Computed values

1. HfRhNiZn [I-4m2], (100) surface, 4.0 Å film: MACE-MPA-0 (machine-learned potential) surface energy γ 1.56 J/m^2
2. monoclinic wolframite-type CuWO₄, Y_{W} defect, 1 out of 4: r²SCAN (remark: not the ground state; doubtful: the moment doesn't fit the electron count, so bands are partly filled on this k-mesh) net spin magnetic moment per cell 2.55 μ_B, highest spin magnetic moment among all atomic sites 0.956 μ_B
3. CdIn2O4 [I41/amd], Sr substituting for Cd, 1 in 4: GGA-PBEsol substitution energy E_sub -3.51 eV
4. intermetallic VCo₄Al₅ [P4/mmm]: GGA-PBEsol compression modulus 182 GPa
5. Ca₂PN₃ [Cmce], (001) slab, 16.8-Å-thick slab: LDA (remark: doubtful: it includes the strain energy of another functional's geometry) surface energy γ 1.37 J/m^2
6. SnPtSe4 [P-3m1], neutral Se-on-Pt antisite, 24-atom cell: rev-vdW-DF2 average outward displacement of the defect's nearest neighbors 0.150 Å, max. displacement of host atoms 0.152 Å
7. intermetallic RhNiCu₂ [C2/m]: GGA-PBEsol V/N 11.7 Å^3/atom
8. Hf₂TiGeO₈ [P2], v_{Hf}× defect (site 2 of 2), periodic cell with 36 atoms: HSE average outward displacement of the defect's nearest neighbors 0.265 Å, max. displacement of host atoms 0.850 Å
9. intermetallic Ti₂Rh [Cmcm]: TASK near-Fermi-level density of states (DOS, window half-width ≈ 0.2 eV) 0.779 states/eV per atom
10. intermetallic Mg₂Ni₃In₃ [P6₃/mcm], Ni_{Mg}× defect, 32 atoms per supercell, pure elements as reference: r²SCAN E_form 0.56 eV
11. Ca4Pt3 [R-3m], neutral Pt interstitial, 28-atom cell, Pt-rich: HSE (remark: doubtful: it includes the strain energy of another functional's geometry) E_form -1.11 eV
12. hafnium nickel germanide (Hf₈NiGe₃) [P422]: r²SCAN (remark: doubtful) near-Fermi-level density of states (DOS, window half-width ≈ 0.4 eV) 0.741 states/eV per atom